When a neutral Ge vacancy (4-fold site) in Sr2Cu4InGe3 in P-4m2 (30-atom cell) is calculated with DFT (r2SCAN), the average displacement of first-nearest-neighbor atoms away from the defect site is 0.209 Å and the maximum host-atom displacement Δr<sub>max</sub> is 0.235 Å.

We ran DFT (r2SCAN) on a neutral vacancy on the Zn sublattice (V<sub>Zn</sub>) (site 1 of 3) in MgZn<sub>6</sub>O<sub>7</sub> in Imm2, No. 44 (28-atom simulation cell) and found that its average displacement of first-nearest-neighbor atoms away from the defect site is 0.221 Å and its maximum host-atom displacement Δr<sub>max</sub> is 0.277 Å.

We ran DFT (r2SCAN) on a neutral Te-on-Cd antisite in Pb2CdSTe2 in P-3m1 (24-atom cell) and found that its average displacement of first-nearest-neighbor atoms away from the defect site is 0.089 Å and its maximum host-atom displacement Δr<sub>max</sub> is 0.090 Å.

We ran DFT (r2SCAN) on a neutral vacancy on the Ga sublattice (V<sub>Ga</sub>) in Hf<sub>5</sub>Ga<sub>2</sub>Sb in Fmmm, No. 69 (32-atom simulation cell) and found that its average displacement of first-nearest-neighbor atoms away from the defect site is 0.010 Å and its maximum host-atom displacement Δr<sub>max</sub> is 0.180 Å.

When neutral Sn on the As site (Sn<sub>As</sub>) in Ba<sub>2</sub>GaSnAs in P-1, No. 2 (30-atom simulation cell) is calculated with DFT (r2SCAN), the average displacement of first-nearest-neighbor atoms away from the defect site is 0.047 Å and the maximum host-atom displacement Δr<sub>max</sub> is 0.251 Å.

When a neutral vacancy on the P sublattice (V<sub>P</sub>) in MgIrP in Pnma, No. 62 (24-atom simulation cell) is calculated with DFT (r2SCAN), the average displacement of first-nearest-neighbor atoms away from the defect site is -0.062 Å and the maximum host-atom displacement Δr<sub>max</sub> is 0.494 Å.

When a neutral vacancy on the Ru sublattice (V<sub>Ru</sub>) in YRuGa in P-6m2, No. 187 (36-atom simulation cell) is calculated with DFT (r2SCAN), the average displacement of first-nearest-neighbor atoms away from the defect site is 0.049 Å and the maximum host-atom displacement Δr<sub>max</sub> is 0.053 Å.

When a neutral vacancy on the Al sublattice (V<sub>Al</sub>) (next to 9 Al and 3 Cu) in MoCuAl<sub>10</sub> in P-1, No. 2 (36-atom simulation cell) is calculated with DFT (r2SCAN), the average displacement of first-nearest-neighbor atoms away from the defect site is -0.009 Å and the maximum host-atom displacement Δr<sub>max</sub> is 0.199 Å.

When neutral Zr on the Sc site (Zr<sub>Sc</sub>) in ScHfZr<sub>6</sub> in Amm2, No. 38 (32-atom simulation cell) is calculated with DFT (r2SCAN), the average displacement of first-nearest-neighbor atoms away from the defect site is -0.002 Å and the maximum host-atom displacement Δr<sub>max</sub> is 0.013 Å.

We ran DFT (r2SCAN) on a neutral As-on-Au antisite in LaAuAs in P3m1 (27-atom cell) and found that its average displacement of first-nearest-neighbor atoms away from the defect site is 0.162 Å.

We ran DFT (r2SCAN) on a neutral Mg vacancy in Mg2ZrO4 in Fd-3m (28-atom cell) and found that its average displacement of first-nearest-neighbor atoms away from the defect site is 0.208 Å and its maximum host-atom displacement Δr<sub>max</sub> is 0.260 Å.

We ran DFT (r2SCAN) on a neutral vacancy on the P sublattice (V<sub>P</sub>) in ordered In<sub>0.5</sub>Al<sub>0.5</sub>P<sub>0.5</sub>As<sub>0.5</sub> in I2<sub>1</sub>2<sub>1</sub>2<sub>1</sub>, No. 24 (32-atom simulation cell) and found that its average displacement of first-nearest-neighbor atoms away from the defect site is -0.137 Å and its maximum host-atom displacement Δr<sub>max</sub> is 0.523 Å.

We ran DFT (r2SCAN) on a neutral vacancy on the Ca sublattice (V<sub>Ca</sub>) (7-fold site) in Ca<sub>5</sub>InSi<sub>2</sub> in Fmmm, No. 69 (32-atom simulation cell) and found that its average displacement of first-nearest-neighbor atoms away from the defect site is -0.023 Å and its maximum host-atom displacement Δr<sub>max</sub> is 0.325 Å.

When a neutral vacancy on the Ge sublattice (v<sub>Ge</sub>) in V<sub>2</sub>Ni<sub>9</sub>Ge in P4/mmm, No. 123 (48-atom simulation cell) is calculated with DFT (r2SCAN), the average displacement of first-nearest-neighbor atoms away from the defect site is -0.025 Å and the maximum host-atom displacement Δr<sub>max</sub> is 0.041 Å.

We ran hybrid DFT (HSE06) on neutral S on the Te site (S<sub>Te</sub>) in ordered Mg<sub>0.5</sub>Cd<sub>0.5</sub>S<sub>0.5</sub>Te<sub>0.5</sub> in Pmm2, No. 25 (32-atom simulation cell) and found that its average displacement of first-nearest-neighbor atoms away from the defect site is -0.233 Å and its maximum host-atom displacement Δr<sub>max</sub> is 0.257 Å.

We ran DFT (r2SCAN) on a neutral vacancy on the Ti sublattice (V<sub>Ti</sub>) in Ti<sub>4</sub>Pd<sub>4</sub>Zn in I4/mmm, No. 139 (27-atom simulation cell) and found that its average displacement of first-nearest-neighbor atoms away from the defect site is -0.055 Å and its maximum host-atom displacement Δr<sub>max</sub> is 0.478 Å.

We ran DFT (r2SCAN) on a neutral Pt vacancy in MgSc2Pt2 in P4/mbm (30-atom cell) and found that its average displacement of first-nearest-neighbor atoms away from the defect site is 0.025 Å and its maximum host-atom displacement Δr<sub>max</sub> is 0.126 Å.

When a neutral Pt vacancy (site 1 of 7) in Ru5Pt7 in Cm (36-atom cell) is calculated with DFT (r2SCAN), the average displacement of first-nearest-neighbor atoms away from the defect site is -0.053 Å and the maximum host-atom displacement Δr<sub>max</sub> is 0.124 Å.

When a neutral vacancy on the Ti sublattice (V<sub>Ti</sub>) (site 2 of 2) in Ti<sub>4</sub>InN<sub>2</sub>S in P-6m2, No. 187 (32-atom simulation cell) is calculated with DFT (r2SCAN), the average displacement of first-nearest-neighbor atoms away from the defect site is 0.075 Å and the maximum host-atom displacement Δr<sub>max</sub> is 0.087 Å.

When neutral Pt on the Ti site (Pt<sub>Ti</sub>) in TiMo<sub>5</sub>PtAl in Pmm2, No. 25 (32-atom simulation cell) is calculated with DFT (r2SCAN), the average displacement of first-nearest-neighbor atoms away from the defect site is 0.009 Å and the maximum host-atom displacement Δr<sub>max</sub> is 0.132 Å.

We ran DFT (r2SCAN) on a neutral vacancy on the Pd sublattice (V<sub>Pd</sub>) (site 5 of 5) in Pd<sub>12</sub>In<sub>3</sub>Sn in P4/mmm, No. 123 (32-atom simulation cell) and found that its average displacement of first-nearest-neighbor atoms away from the defect site is -0.039 Å and its maximum host-atom displacement Δr<sub>max</sub> is 0.143 Å.

We ran DFT (r2SCAN) on a neutral vacancy on the O sublattice (V<sub>O</sub>) (6-fold site) in barium metatantalate in P4/mmm, No. 123 (36-atom simulation cell) and found that its average displacement of first-nearest-neighbor atoms away from the defect site is 0.159 Å and its maximum host-atom displacement Δr<sub>max</sub> is 0.159 Å.

When a neutral vacancy on the Ni sublattice (V<sub>Ni</sub>) (next to 12 Ni) in CoNi<sub>3</sub> in P-6m2, No. 187 (36-atom simulation cell) is calculated with DFT (r2SCAN), the average displacement of first-nearest-neighbor atoms away from the defect site is -0.026 Å and the maximum host-atom displacement Δr<sub>max</sub> is 0.032 Å.

We ran DFT (r2SCAN) on a neutral vacancy on the O sublattice (V<sub>O</sub>) in LiAc<sub>2</sub>FeO<sub>6</sub> in Fm-3m, No. 225 (40-atom simulation cell) (remark: not the ground state) and found that its average displacement of first-nearest-neighbor atoms away from the defect site is 0.082 Å and its maximum host-atom displacement Δr<sub>max</sub> is 0.209 Å.

We ran DFT (r2SCAN) on a neutral vacancy on the Sc sublattice (V<sub>Sc</sub>) (site 1 of 2) in Sc<sub>2</sub>SbTe in R3m, No. 160 (28-atom simulation cell) and found that its average displacement of first-nearest-neighbor atoms away from the defect site is 0.008 Å and its maximum host-atom displacement Δr<sub>max</sub> is 0.113 Å.

We ran r2SCAN+D3(BJ) on a neutral vacancy on the O sublattice (V<sub>O</sub>) (next to 1 Cd, 2 Sn and 1 Zn) in Cd<sub>2</sub>Sn<sub>3</sub>ZnO<sub>6</sub> in Cm, No. 8 (24-atom simulation cell) and found that its average displacement of first-nearest-neighbor atoms away from the defect site is 0.031 Å and its maximum host-atom displacement Δr<sub>max</sub> is 0.371 Å.

We ran DFT (r2SCAN) on a neutral La vacancy in La3ZrSb5 in P63/mcm (36-atom cell) and found that its average displacement of first-nearest-neighbor atoms away from the defect site is 0.003 Å and its maximum host-atom displacement Δr<sub>max</sub> is 0.193 Å.

We ran DFT (r2SCAN) on a neutral vacancy on the Nb sublattice (V<sub>Nb</sub>) (next to 12 Co and 4 Nb) in Nb<sub>3</sub>Co<sub>8</sub>Al in P3m1, No. 156 (36-atom simulation cell) and found that its average displacement of first-nearest-neighbor atoms away from the defect site is -0.046 Å and its maximum host-atom displacement Δr<sub>max</sub> is 0.197 Å.

We ran DFT (r2SCAN) on a neutral vacancy on the Cu sublattice (V<sub>Cu</sub>) in Ir<sub>3</sub>Cu in P4/mmm, No. 123 (32-atom simulation cell) and found that its average displacement of first-nearest-neighbor atoms away from the defect site is -0.026 Å and its maximum host-atom displacement Δr<sub>max</sub> is 0.034 Å.

When a neutral vacancy on the Br sublattice (V<sub>Br</sub>) (2-fold site) in CaTl<sub>2</sub>Br<sub>4</sub> in P-1, No. 2 (35-atom simulation cell) is calculated with DFT-PBEsol, the average displacement of first-nearest-neighbor atoms away from the defect site is 0.165 Å and the maximum host-atom displacement Δr<sub>max</sub> is 1.201 Å.

We ran DFT (r2SCAN) on a neutral O vacancy (site 1 of 3) in Fe2P2O7 in C2/m (33-atom cell) and found that its average displacement of first-nearest-neighbor atoms away from the defect site is -0.052 Å and its maximum host-atom displacement Δr<sub>max</sub> is 0.706 Å.

We ran DFT (r2SCAN) on a neutral vacancy on the Ge sublattice (V<sub>Ge</sub>) (site 7 of 9) in ordered Sn<sub>0.3125</sub>Ge<sub>0.5625</sub>Si<sub>0.125</sub> in Cm, No. 8 (48-atom simulation cell) and found that its average displacement of first-nearest-neighbor atoms away from the defect site is -0.248 Å and its maximum host-atom displacement Δr<sub>max</sub> is 0.491 Å.